Calculations on SrAg2Ga2 (P4/nmm) with r²SCAN yield a theoretical band gap of 0.00 eV. With r²SCAN, we obtain for VMn4Ga (C2/m) an electrons per atom (filled shells, V 3d) of 3.9, a band centre from the Fermi level (filled shells, V 3d) of -2.04 eV, an electrons per atom (filled shells, Mn 3d) of 5.6, a band centre from the Fermi level (filled shells, Mn 3d) of -3.26 eV, an electrons per atom (filled shells, Ga 4s) of 1.3 and a band centre from the Fermi level (filled shells, Ga 4s) of -7.22 eV. With r2SCAN+rVV10, we obtain for C7H5ClN2O (P2_1/c) a field gradient Vzz (O) of 14.6 ×10²¹ V/m², a field gradient's asymmetry (O) of 0.50, a quadrupole coupling size (O) of 9.06 MHz, a highest NQR line (O) of 2.60 MHz, a field gradient Vzz (Cl) of 34.3 ×10²¹ V/m² and a field gradient's asymmetry (Cl) of 0.06. Calculations on FeGeF4 (C2/c) with r2SCAN+U+rVV10 yield a gap slope with pressure of -113 meV/GPa, a theoretical gap slope with log volume of 1.84 eV, a theoretical least direct gap slope with log volume of 1.85 eV, a log moment slope with log volume of 0.00 and a hydrostatic bulk modulus of 16.3 GPa.